First-principles data

compound; theory; remark; result
surface reaction Mo(cyclo[CCHCHCHCHCH])_ads → Mo_ads + cyclo[CCHCHCHCHCH]_ads on Mo(110); rev-vdW-DF2; -; "molybdenum-carbon distance in the activated complex (bond being broken) 2.63 angstrom; absolute value of the transition-state imaginary frequency, frozen slab 4 cm⁻¹; net atomic Bader charges summed over the adsorbate in the transition state -1.04 e; ZPE correction to E_a,fwd -0.01 eV"
elementary step Mo(CH3C(CH2)(CH3)N)_ad → Mo_ad + CH3C(CH2)(CH3)N_ad on silicon-terminated Mo3Si(110); rev-vdW-DF2; "the saddle has no imaginary mode on a rigid slab; an earlier saddle may be higher"; "molybdenum-carbon distance in the activated complex (bond being broken) 3.67 angstrom; net atomic Bader charges summed over the adsorbate in the transition state -1.65 e; ZPE correction to E_a,fwd 0.02 eV"